formula  case  theory  remark  result
neutral H atom interacting with a neutral Te atom in vacuum  lowest-energy electronic solution found, head-on encounter, energy as ECM  scalar-relativistic ωB97M-V  not checked against measurements  distance of closest approach (at 1 eV) 1.191 Å; distance of closest approach (at 3 eV) 1.122 Å; distance of closest approach (at 10 eV) 0.976 Å; distance of closest approach (at 30 eV) 0.781 Å; distance of closest approach (at 100 eV) 0.539 Å; distance of closest approach (at 300 eV) 0.3594 Å
neutral Na atom interacting with a neutral Zn atom in vacuum  lowest-energy electronic solution found, head-on encounter, energy as ECM  scalar-relativistic CCSD(T)  not checked against measurements  distance of closest approach (at 1000 eV) 0.4327 Å; distance of closest approach (at 3000 eV) 0.2852 Å
an isolated pair of neutral Re and Pt atoms  lowest electronic state found, head-on collision, by centre-of-mass energy  scalar-relativistic LDA  not checked against measurements  distance of closest approach (at 300 eV) 1.000 Å; distance of closest approach (at 1000 eV) 0.771 Å; distance of closest approach (at 3000 eV) 0.585 Å
neutral Br atom interacting with a neutral Nb atom in vacuum  lowest-energy electronic solution found, head-on encounter, energy as ECM  scalar-relativistic LDA  not checked against measurements  distance of closest approach (at 1000 eV) 0.628 Å; distance of closest approach (at 3000 eV) 0.4522 Å
Pd–Pd pair (neutral atoms, isolated)  lowest-energy electronic solution found, head-on encounter, energy as ECM  scalar-relativistic ωB97M-V  not checked against measurements  distance of closest approach (at 1 eV) 2.086 Å; distance of closest approach (at 3 eV) 1.926 Å; distance of closest approach (at 10 eV) 1.681 Å; distance of closest approach (at 30 eV) 1.445 Å; distance of closest approach (at 100 eV) 1.172 Å; distance of closest approach (at 300 eV) 0.927 Å
neutral Be atom interacting with a neutral Sc atom in vacuum  lowest-energy electronic solution found, head-on encounter, energy as ECM  scalar-relativistic PBE0  not checked against measurements  distance of closest approach (at 1 eV) 1.858 Å; distance of closest approach (at 3 eV) 1.587 Å; distance of closest approach (at 10 eV) 1.204 Å; distance of closest approach (at 30 eV) 0.945 Å; distance of closest approach (at 100 eV) 0.690 Å; distance of closest approach (at 300 eV) 0.4597 Å
neutral P atom interacting with a neutral Ir atom in vacuum  lowest-energy electronic solution found, head-on encounter, energy as ECM  scalar-relativistic ωB97M-V  not checked against measurements; lacks spin-orbit coupling, which matters here  distance of closest approach (at 1 eV) 1.593 Å; distance of closest approach (at 3 eV) 1.545 Å; distance of closest approach (at 10 eV) 1.434 Å; distance of closest approach (at 30 eV) 1.269 Å; distance of closest approach (at 100 eV) 1.039 Å; distance of closest approach (at 300 eV) 0.815 Å
neutral Ga atom interacting with a neutral Se atom in vacuum  lowest-energy electronic solution found, head-on encounter, energy as ECM  scalar-relativistic ωB97M-V  not checked against measurements  distance of closest approach (at 1 eV) 1.698 Å; distance of closest approach (at 3 eV) 1.629 Å; distance of closest approach (at 10 eV) 1.479 Å; distance of closest approach (at 30 eV) 1.275 Å; distance of closest approach (at 100 eV) 1.018 Å; distance of closest approach (at 300 eV) 0.803 Å
neutral Sc atom interacting with a neutral In atom in vacuum  lowest-energy electronic solution found, head-on encounter, energy as ECM  scalar-relativistic MP2  not checked against measurements  distance of closest approach (at 3000 eV) 0.4133 Å
an isolated pair of neutral Rh atoms  lowest electronic state found, head-on collision, by centre-of-mass energy  scalar-relativistic Hartree-Fock  not checked against measurements  distance of closest approach (at 3 eV) 2.035 Å; distance of closest approach (at 10 eV) 1.686 Å; distance of closest approach (at 30 eV) 1.408 Å; distance of closest approach (at 100 eV) 1.138 Å; distance of closest approach (at 300 eV) 0.915 Å; distance of closest approach (at 1000 eV) 0.694 Å
neutral As atom interacting with a neutral Kr atom in vacuum  lowest-energy electronic solution found, head-on encounter, energy as ECM  scalar-relativistic MP2  not checked against measurements  distance of closest approach (at 1 eV) 2.631 Å; distance of closest approach (at 3 eV) 2.146 Å; distance of closest approach (at 10 eV) 1.714 Å; distance of closest approach (at 30 eV) 1.414 Å; distance of closest approach (at 100 eV) 1.100 Å; distance of closest approach (at 300 eV) 0.836 Å
an isolated pair of neutral C and Ti atoms  lowest electronic state found, head-on collision, by centre-of-mass energy  scalar-relativistic MP2  not checked against measurements  distance of closest approach (at 1000 eV) 0.3261 Å; distance of closest approach (at 3000 eV) 0.1984 Å
neutral Br atom interacting with a neutral Te atom in vacuum  lowest-energy electronic solution found, head-on encounter, energy as ECM  scalar-relativistic LDA  not checked against measurements  distance of closest approach (at 1000 eV) 0.679 Å; distance of closest approach (at 3000 eV) 0.4778 Å
neutral Si atom interacting with a neutral Hg atom in vacuum  lowest-energy electronic solution found, head-on encounter, energy as ECM  scalar-relativistic PBE0  not checked against measurements  distance of closest approach (at 1 eV) 1.974 Å; distance of closest approach (at 3 eV) 1.824 Å; distance of closest approach (at 10 eV) 1.589 Å; distance of closest approach (at 30 eV) 1.339 Å; distance of closest approach (at 100 eV) 1.063 Å; distance of closest approach (at 300 eV) 0.827 Å
neutral K atom interacting with a neutral Ta atom in vacuum  lowest-energy electronic solution found, head-on encounter, energy as ECM  scalar-relativistic MP2  not checked against measurements  distance of closest approach (at 300 eV) 0.837 Å; distance of closest approach (at 1000 eV) 0.602 Å
neutral Si atom interacting with a neutral S atom in vacuum  lowest-energy electronic solution found, head-on encounter, energy as ECM  scalar-relativistic Hartree-Fock  not checked against measurements  distance of closest approach (at 1000 eV) 0.417 Å; distance of closest approach (at 3000 eV) 0.251 Å
neutral S atom interacting with a neutral Hf atom in vacuum  lowest-energy electronic solution found, head-on encounter, energy as ECM  scalar-relativistic r²SCAN  not checked against measurements  distance of closest approach (at 1000 eV) 0.575 Å; distance of closest approach (at 3000 eV) 0.4064 Å
neutral B atom interacting with a neutral Al atom in vacuum  lowest-energy electronic solution found, head-on encounter, energy as ECM  scalar-relativistic Hartree-Fock  not checked against measurements  distance of closest approach (at 1 eV) 1.569 Å; distance of closest approach (at 3 eV) 1.460 Å; distance of closest approach (at 10 eV) 1.253 Å; distance of closest approach (at 30 eV) 0.953 Å; distance of closest approach (at 100 eV) 0.643 Å; distance of closest approach (at 300 eV) 0.441 Å
neutral Te atom interacting with a neutral Ba atom in vacuum  lowest-energy electronic solution found, head-on encounter, energy as ECM  scalar-relativistic Hartree-Fock  not checked against measurements  distance of closest approach (at 1000 eV) 0.754 Å; distance of closest approach (at 3000 eV) 0.539 Å
neutral F atom interacting with a neutral Si atom in vacuum  lowest-energy electronic solution found, head-on encounter, energy as ECM  scalar-relativistic CCSD(T)  not checked against measurements  distance of closest approach (at 1 eV) 1.183 Å; distance of closest approach (at 3 eV) 1.148 Å; distance of closest approach (at 10 eV) 1.063 Å; distance of closest approach (at 30 eV) 0.935 Å; distance of closest approach (at 100 eV) 0.750 Å; distance of closest approach (at 300 eV) 0.522 Å
neutral Cr atom interacting with a neutral Lu atom in vacuum  lowest-energy electronic solution found, head-on encounter, energy as ECM  scalar-relativistic r²SCAN  not checked against measurements  distance of closest approach (at 1 eV) 1.884 Å; distance of closest approach (at 3 eV) 1.705 Å; distance of closest approach (at 10 eV) 1.496 Å; distance of closest approach (at 30 eV) 1.279 Å; distance of closest approach (at 100 eV) 1.036 Å; distance of closest approach (at 300 eV) 0.830 Å
an isolated pair of neutral N and O atoms  lowest electronic state found, head-on collision, by centre-of-mass energy  scalar-relativistic LDA  not checked against measurements  distance of closest approach (at 1000 eV) 0.2321 Å; distance of closest approach (at 3000 eV) 0.1279 Å
neutral Li atom interacting with a neutral Rh atom in vacuum  lowest-energy electronic solution found, head-on encounter, energy as ECM  scalar-relativistic Hartree-Fock  not checked against measurements  distance of closest approach (at 1 eV) 1.873 Å; distance of closest approach (at 3 eV) 1.578 Å; distance of closest approach (at 10 eV) 1.218 Å; distance of closest approach (at 30 eV) 0.955 Å; distance of closest approach (at 100 eV) 0.703 Å; distance of closest approach (at 300 eV) 0.4991 Å
neutral Ca atom interacting with a neutral I atom in vacuum  lowest-energy electronic solution found, head-on encounter, energy as ECM  scalar-relativistic Hartree-Fock  not checked against measurements  distance of closest approach (at 1 eV) 2.181 Å; distance of closest approach (at 3 eV) 2.073 Å; distance of closest approach (at 10 eV) 1.849 Å; distance of closest approach (at 30 eV) 1.546 Å; distance of closest approach (at 100 eV) 1.184 Å; distance of closest approach (at 300 eV) 0.879 Å
neutral Cl atom interacting with a neutral Cr atom in vacuum  lowest-energy electronic solution found, head-on encounter, energy as ECM  scalar-relativistic ωB97M-V  not checked against measurements  distance of closest approach (at 1000 eV) 0.4709 Å; distance of closest approach (at 3000 eV) 0.3114 Å
neutral Fe atom interacting with a neutral Co atom in vacuum  lowest-energy electronic solution found, head-on encounter, energy as ECM  scalar-relativistic r²SCAN  not checked against measurements; r2SCAN's free Co atom has a configuration that isn't the lowest in CCSD(T)  distance of closest approach (at 1 eV) 1.557 Å; distance of closest approach (at 3 eV) 1.473 Å; distance of closest approach (at 10 eV) 1.314 Å; distance of closest approach (at 30 eV) 1.119 Å; distance of closest approach (at 100 eV) 0.906 Å; distance of closest approach (at 300 eV) 0.707 Å
neutral Ta atom interacting with a neutral Ir atom in vacuum  lowest-energy electronic solution found, head-on encounter, energy as ECM  scalar-relativistic PBE0  not checked against measurements; lacks spin-orbit coupling, which matters here  distance of closest approach (at 1 eV) 1.700 Å; distance of closest approach (at 3 eV) 1.661 Å; distance of closest approach (at 10 eV) 1.562 Å; distance of closest approach (at 30 eV) 1.412 Å; distance of closest approach (at 100 eV) 1.197 Å
neutral F atom interacting with a neutral Sc atom in vacuum  lowest-energy electronic solution found, head-on encounter, energy as ECM  scalar-relativistic LDA  not checked against measurements  distance of closest approach (at 1000 eV) 0.3748 Å; distance of closest approach (at 3000 eV) 0.2304 Å
neutral Ca atom interacting with a neutral Bi atom in vacuum  lowest-energy electronic solution found, head-on encounter, energy as ECM  scalar-relativistic MP2  not checked against measurements  distance of closest approach (at 300 eV) 0.905 Å; distance of closest approach (at 1000 eV) 0.650 Å; distance of closest approach (at 3000 eV) 0.4563 Å
neutral Cd atom interacting with a neutral Au atom in vacuum  lowest-energy electronic solution found, head-on encounter, energy as ECM  scalar-relativistic Hartree-Fock  not checked against measurements  distance of closest approach (at 1000 eV) 0.755 Å; distance of closest approach (at 3000 eV) 0.555 Å
neutral Cr atom interacting with a neutral In atom in vacuum  lowest-energy electronic solution found, head-on encounter, energy as ECM  scalar-relativistic PBE0  not checked against measurements  distance of closest approach (at 1000 eV) 0.608 Å; distance of closest approach (at 3000 eV) 0.427 Å
neutral F atom interacting with a neutral Ta atom in vacuum  lowest-energy electronic solution found, head-on encounter, energy as ECM  scalar-relativistic PBE0  not checked against measurements; lacks spin-orbit coupling, which matters here  distance of closest approach (at 1 eV) 1.379 Å; distance of closest approach (at 3 eV) 1.342 Å; distance of closest approach (at 10 eV) 1.248 Å; distance of closest approach (at 30 eV) 1.100 Å; distance of closest approach (at 100 eV) 0.888 Å